Calculated properties

When intermetallic VAu3 [I4/mmm] is calculated with DFT (LDA) (remark: not the ground state), the net moment is 0.5 μB per atom.
We ran optB88-vdW on intermetallic Ni7LiCu4 [Pmm2] and found that its net moment is 0.2 μB per atom.